DFT results

Crystal, Space group, Case, Functional, Remark, Result, expt.
CoNi3, R-3m, "(11-20) surface, 4.9 Å film", HSE06, -, calculated band gap 0.00 eV, -
triclinic Cd3Zn4Te7 (cadmium zinc telluride), "P1, no. 1", "substitutional Bi on the Te site (site 3 of 7), 1 in 14", PET-MAD-S 1.6+D3(BJ) (machine-learned potential), -, substitution energy 1.79 eV, -
cubic magnesium dioxide, "Pa-3, no. 205", "substitutional Pt on the Mg site, 25% Pt", WC, -, net spin moment of the cell 2.002 μB; largest spin moment on one atom 0.205 μB, -
orthorhombic Sc4As3Se, "Cmmm, no. 65", "neutral As vacancy (site 2 of 2), 32-atom cell", PBEsol, -, density of states within about 0.4 eV of the Fermi level 0.331 states/eV per atom, -
pyrochlore lanthanum zirconium oxide, -, "substitutional Sb on the Zr site, 1 in 8", r²SCAN+D3(BJ)-ATM, -, net spin moment of the cell 1 μB; largest spin moment on one atom 0.207 μB, -
tetragonal CaMgSb (calcium magnesium antimonide), "I4/mmm, no. 139", "substitutional Sc on the Ca site, 1 in 18", r²SCAN, -, density of states within about 0.4 eV of the Fermi level 0.200 states/eV per atom, -
Ca2Ni4Al3Ga, C222, -, LDA, doubtful: it includes the strain energy of another functional's geometry, energy of mixing from CaNi2Ga2 and CaNi2Al2 in the I4/mmm structure -0.634 meV/atom, -
triclinic Cd2HgMgTe4 (cadmium mercury magnesium telluride), "P1, no. 1", -, HSE06, -, lattice constant a 4.630 Å; lattice constant b 8.000 Å; lattice constant c 8.002 Å; density 5.707 g/cm³; mean distance to the nearest neighbour 2.819 Å; mean distance from Mg to its 4 nearest neighbours 2.800 Å, -
Sc6Te3SeS2, C2/m, "neutral Te vacancy (site 1 of 2), 36-atom cell, from the pure elements", vdW-DF2, doubtful: it includes the strain energy of another functional's geometry, formation energy 2.67 eV, -
orthorhombic tantalum(V) oxide, "Pmmn, no. 59", -, EV93, -, calculated widest gap near the Fermi level 2.723 eV; calculated gap between filled and empty levels 2.723 eV, Ta2O5 (phase not stated): band gap 3.9 eV
triclinic ordered YSe0.25S1.75, "P1, no. 1", -, SevenNet-0+D3(BJ) (machine-learned potential), -, volume 23.0 Å³ per atom, -
orthorhombic Cu3SbS4, "Pmn2_1, no. 31", "substitutional Bi on the Sb site, 1 in 4", r²SCAN, -, lattice constant a 7.546 Å; lattice constant b 6.546 Å; lattice constant c 6.307 Å; mean distance from the doped site to its 4 nearest neighbours 2.705 Å; change in volume per atom 0.624 %, -
tetragonal Li2EuGeS4, "I-42m, no. 121", -, HSE06, -, calculated widest gap near the Fermi level 2.139 eV; calculated gap between filled and empty levels 2.139 eV; largest spin moment on one atom 6.956 μB, band gap 2.54 eV (tetragonal)
trigonal TaWMo2P4 (tantalum tungsten molybdenum phosphide), "P3m1, no. 156", "substitutional Sb on the P site (next to 3 Mo and 3 Ta), 1 in 16", HSE06, -, density of states within about 0.4 eV of the Fermi level 0.326 states/eV per atom, -
rhombohedral ordered GaP0.4Sb0.6, "R3m, no. 160", -, r²SCAN, -, volume 25.3 Å³ per atom, -
trigonal intermetallic Cu3In2, "P-3m1, no. 164", -, SevenNet-0 (machine-learned potential), -, formation energy 0.04 eV per atom, -